Computed values

Compound  Symmetry  Theory  Enthalpy of formation [eV/atom]
orthorhombic LaMg2Ni  Cmcm, #63  r2SCAN  -0.21
trigonal Hg2O  P3_121, #152  r²SCAN+rVV10  -0.29
orthorhombic K2TeSe2  Pmmn, #59  r2SCAN  -0.96
monoclinic LiHgB3O6  C2/m, #12  HSE06  -2.09